With transition-state theory on RPBE with r²SCAN+rVV10's prefactor, we obtain for a single P adatom on a clean WC(0001) slab terminated by W (remark: the same calculation in r2SCAN+rVV10 missed its lab check on barriers) a hopping rate per path in the easiest direction at 25 °C of 110 s⁻¹, a hopping rate per path in the easiest direction at 100 °C of 14000 s⁻¹, a hopping rate per path in the easiest direction at 250 °C of 3.5e+06 s⁻¹ and a hopping rate per path in the easiest direction at 400 °C of 7.6e+07 s⁻¹. Calculations on decohesion between adjacent (100) planes in AuCu3 (Pm-3m) (L12 structure, cut between atomic planes 1.87 Å apart, with Cu outermost on one side and Cu and Au on the other) with r²SCAN (remark: not checked against measurements) yield a relaxed W_sep (1×1 cell, total for the two surfaces) of 3.06 J m⁻², a rigid W_sep (both faces together, unrelaxed) of 3.11 J m⁻², a σ_max of the rigid traction–separation curve of 21.1 GPa, a crack opening at the maximum of the traction–separation curve of 0.56 Å and an ideal work of separation per severed bond (no relaxation) of 0.34 eV. Calculations on the reaction Ge-S + H2S → Ge-SH + H-S of one molecule with one Ge-S bond in amorphous GeS2 network (at one 2.26 Å bond picked as typical, with the attacked Ge bonded to 4 S, and the leaving S to 2 Ge at an angle of 82° to the bond) with r²SCAN on r²SCAN+rVV10 geometries (remark: not checked against measurements; a learned potential made the glass) yield a ΔE(free molecule + empty glass → pre-reaction complex) of 1.07 eV. With optB88-vdW//rev-vdW-DF2, we obtain for RuOF4* → RuOF3* + F* on Ru(0001) already carrying 23.6 × 10¹⁴ B adatoms/cm² (1.02 nm² cell) (remark: the same calculation in rev-vdW-DF2 missed its lab check on clean surfaces' barriers; the layer has a lower arrangement that the search missed; the search may have missed a lower arrangement of the layer) an Ea,app (from the gas-phase reactant) of -4.67 eV. Calculations on adsorbed Ru(C2H4)F4 on Al/Ru-terminated RuAl(110) with optB88-vdW//rev-vdW-DF2 (remark: the same calculation in rev-vdW-DF2 missed its lab check; some starts fell apart, so it may be short-lived) yield a reaction energy to form it from solid ruthenium and gaseous CH4, HF and H2 of -0.28 eV. With GGA-PBEsol, we obtain for the band of the skeletal bend at N bonded to two C and two Ga (mixed with the skeletal bend at Ga bonded to four N; the lower in wavenumber of 2 such; one mode per cell) at the reacting site after the step Hf(NMe2)4 → Hf(NMe2)3* + NMe2* on bare GaN(10-10) (1.0 nm² cell) (remark: the product may have lower forms) a harmonic wavenumber of 399 1/cm. Calculations on the open step along [11-2] on the (111) surface of CoSi2 (fluorite structure, unreconstructed, terrace ending in a whole Si-Co-Si layer, one layer high, from the vicinal (597) surface with terraces 13.2 Å wide, third lowest-energy edge termination in PBEsol at midway chemical potentials, whose least coordinated atom is Co with 4 neighbours, with 1 fewer Si atom per period than the crystal and its terraces would have) with RPBE on rescaled PBEsol geometries (remark: such dipoles came out smaller than the few measured ones) yield an electric dipole moment of one repeat length of step (positive for work function change ΔΦ < 0) of 0.792 D. Calculations on Y on Sn's site in rutile SnO2 (P42/mnm) (charge +1, spin 1, about C2v symmetry, nucleus: Y with 6 O at 2.12 to 2.40 Å, part of the defect, 2.4 Å from the atom with the most spin) with HSE (remark: the isotropic part lacks core polarization) yield a ⁸⁹Y isotropic hyperfine coupling constant of 4.38 MHz and a ⁸⁹Y dipolar hyperfine coupling constant T (A∥ = A_iso + 2T) of -0.02 MHz. Calculations on an additional germanium atom in an amorphous Si-rich SiN:H matrix with 13 atomic percent hydrogen (charge +4, Fermi level at mid-gap, mean over cells' lowest sites) with DD-PBE0 on r²SCAN geometries (remark: not checked against measurements; the glass is a bond-switching model) yield an incorporation energy relative to an isolated Ge atom of 3.49 eV. With HSE, we obtain for O on N's site next to a vacancy of B in h-BN (P63/mmc) (at the measured lattice, charge 0, spin 1, about C2v symmetry, nucleus: B with 3 N at 1.44 to 1.45 Å, 3.7 Å from the atom with the most spin, mean of 2 alike, the lower in isotropic coupling's size of 2 such) a boron-11 quadrupole coupling constant (QCC) of 3.70 MHz, an EFG asymmetry parameter η of 0.01, a spin density integrated over the atom's Voronoi cell of 0.007 electrons, a s-orbital spin population in the atom's PAW sphere of 0.002 electrons and an atomic p spin population ρp (PAW sphere) of 0.005 electrons. Calculations on an O vacancy with 2 Al occupying the place of 2 neighboring Hf in the interfacial region of amorphous HfO2 on amorphous InGaZnO4 (5.7 Å into the amorphous HfO2 from interface 1) with HSE (remark: one site in one model; a metastable level; the defect moves or rebonds away from this site; includes a wider rearrangement of the stack; involves a charge at which the stack's own anions bond to each other; this method missed its lab check) yield an E(+3/+2) − EV, with EV of amorphous InGaZnO4 of 1.95 eV. With r²SCAN+rVV10, we obtain for polar orthorhombic (Pca21) ZrO2 with Ca on 6.25% of the cation sites and compensating vacancies on 3.12% of the O sites ((001) film at 0% biaxial strain, one quasi-random Zr30Ca2O62 cell) (remark: the polar phase is strongly distorted) a volume/cation of 34.12 Å³, a ⟨δ_polar⟩ of the anions from fluorite sites of 0.179 Å and a mean in-plane stress (tensile positive) of 0.0 GPa. With binary-encounter-Bethe (BEB) theory on G0W0 levels//ωB97X-D3(BJ), we obtain for gaseous SnOBr2 (name: dibromooxotin) (remark: not checked against measurements) a total electron impact ionisation cross-section at 100 eV of 12.7 Å², a total electron impact ionisation cross-section at 200 eV of 9.75 Å², a total electron impact ionisation cross-section at 500 eV of 5.56 Å² and a total electron impact ionisation cross-section at 1000 eV of 3.32 Å². With rev-vdW-DF2, we obtain for SiCl4 adsorbed on CsCl-type RuSi(110), Ru/Si termination, Cl precoverage 6.2 nm⁻² (0.97 nm² cell) a q_Bader(ads) of 0.00 e, an adsorption-induced work function shift Δφ of -0.02 eV and a highest harmonic wavenumber of the adsorbate of 594 1/cm. Calculations on Y replacing Hf in the TiN(001) / a-HfO2 / TiN(001) stack (2.4 Å from the electrode's outer plane at interface 1, at a site bonded to 1 N + 5 O, 8.6×10¹³ per cm²) with LAK (remark: one site in one model; not checked against measurements) yield a defect formation energy at the electrode's EF, with hcp Y and hcp Hf as reservoirs of -0.73 eV. With binary-encounter-Bethe (BEB) theory on G0W0 levels//ωB97X-D3(BJ), we obtain for gaseous GeF (name: fluorogermylidyne radical) (remark: not checked against measurements) an energy of the electron-impact ionisation cross-section maximum of 71 eV.